DFT results

- Ag2In [Cm], +2.4% biaxial strain in the (001) plane: r²SCAN density of states within about 0.2 eV of the Fermi level 0.234 states/eV per atom, energy relative to the unstrained cell 7.735 meV/atom, mean in-plane stress, positive in tension 2.503 GPa
- Hg1 Se1 Te1 Zn1 [#156]: PBEsol (remark: without LO-TO splitting) highest zone-center phonon frequency 175 cm-1
- O4 Si1 Sn1 [#5]: PBE lattice constant a 5.320 Å, lattice constant b 9.429 Å, lattice constant c 9.003 Å, density 3.101 g/cm³, mean distance to the nearest neighbour 1.708 Å, β of the conventional cell 90.90 °
- O7 Sc1 Si2 Y1 [#5]: r²SCAN computed smallest direct gap 5.514 eV
- Fe1 I1 P1 [#31], +2% uniaxial strain along [010]: PBEsol+U energy relative to the unstrained cell 2.548 meV/atom, uniaxial stress, positive in tension 2.333 GPa
- F4 Hg1 Rb2 [#139], at 2 GPa: LAK hole mass (harmonic mean over directions) 0.836 m_e
- Ge3 N8 Si3 [#6], +2.25% biaxial strain in the (010) plane: PBEsol (remark: doubtful) energy relative to the unstrained cell 15.89 meV/atom
- alpha-Sn [Fd-3m], at 3 GPa: r²SCAN (remark: doubtful) density of states within about 0.2 eV of the Fermi level 0.020 states/eV per atom